With r²SCAN and r²SCAN+rVV10, we obtain for SrLaCuTeS2 (Cmcm) a wavenumber of the highest-lying longitudinal polar phonon of 290 cm⁻¹.
Calculations on BaYAgO3 (P21/m) with DFT-r2SCAN yield a vibrational free energy at 50 K of 45 meV atom⁻¹, a vibrational free energy at 100 K of 41 meV atom⁻¹, a vibrational free energy at 200 K of 25 meV atom⁻¹, a vibrational free energy at 298 K of -1 meV atom⁻¹, a vibrational free energy at 600 K of -120 meV atom⁻¹ and a vibrational free energy at 1000 K of -335 meV atom⁻¹.
With DFT-HSE06, we obtain for Sr3ScP3 (Pnma) an electronic dielectric constant of 6.79, an optical index n of 2.60, an optical anisotropy Δn of 0.033, an electronic zero-frequency reflectivity R(0) of 0.198 and an α_el of 30.4 Å³ per formula unit.
With DFT-r2SCAN, we obtain for BaC2O2N2 (R-3c) (at 600 K) a cutoff frequency for 50% of the phonon heat transport of 42 cm⁻¹ and a cutoff frequency for 90% of the phonon heat transport of 109 cm⁻¹.